Simulation summary

compound, symmetry, case, functional, remark, result
TaW3C4, Pmm2, "Se substituting for C (next to 2 Ta and 4 W), 1 in 16", r2SCAN+rVV10, -, density of states within about 0.4 eV of the Fermi level 0.232 states/eV per atom
MoLiN2, "Cm, #8", "Ru(Mo), doped with 11.1% ruthenium, biaxially strained by +2% in the ordered crystal's own (10-10) plane", PBE, doubtful, density of states within about 0.4 eV of the Fermi level 0.388 states/eV per atom
Rh2Bi, Fm-3m, "neutral Rh vacancy, 24-atom cell", PBEsol, -, density of states within about 0.4 eV of the Fermi level 0.516 states/eV per atom
famatinite-type Cu3SbSe4, -, "Sn(Sb), sublattice concentration 1/4", PBEsol, -, density of states within about 0.4 eV of the Fermi level 0.386 states/eV per atom
CuVO4, "Imma, #74", "Cr(V), Cr doping level: 25%", LDA, -, density of states within about 0.4 eV of the Fermi level 0.354 states/eV per atom; net spin moment of the cell 0.000 μB; largest spin moment on one atom 0.000 μB
Ga3Zr, "I4/mmm, #139", -, LAK, -, density of states within about 0.4 eV of the Fermi level 0.278 states/eV per atom
TaVC2, "R-3m, #166", -, PBE, -, density of states within about 0.4 eV of the Fermi level 0.436 states/eV per atom
hafnium indium carbide MAX phase, "P6_3/mmc, #194", -, PBE, -, density of states within about 0.4 eV of the Fermi level 0.279 states/eV per atom
PtSnSe4, "P2/m, #10", -, optB88-vdW, -, density of states within about 0.4 eV of the Fermi level 0.137 states/eV per atom
Hf2TiC3, P-3m1, -, r2SCAN, -, density of states within about 0.4 eV of the Fermi level 0.128 states/eV per atom
ZrWN2, P-6m2, "As substituting for N (next to 3 W and 2 Zr), 1 in 16", RPBE, -, density of states within about 0.4 eV of the Fermi level 0.435 states/eV per atom
Ba2CoWO6, Fm-3m, -, PBEsol, doubtful, density of states within about 0.4 eV of the Fermi level 0.320 states/eV per atom; spin polarisation near the Fermi level -94.52 %
PbGe7, "P3m1, #156", "V(Ge) (q = 0) (site 2 of 7), 32 atoms/cell", LAK, doubtful, density of states within about 0.4 eV of the Fermi level 0.218 states/eV per atom
WTaO4, "P-6m2, #187", "Sb(Ta), sublattice concentration 1/4", r2SCAN, -, density of states within about 0.4 eV of the Fermi level 0.207 states/eV per atom
Si2CGe, "P3m1, #156", "B(C) (site 2 of 2), B doping level: 25%", GFN1-xTB (tight binding), -, density of states within about 0.4 eV of the Fermi level 0.166 states/eV per atom
L12 PdAu3, Pm-3m, "neutral Au interstitial, 32-atom cell", PBE, -, density of states within about 0.4 eV of the Fermi level 0.355 states/eV per atom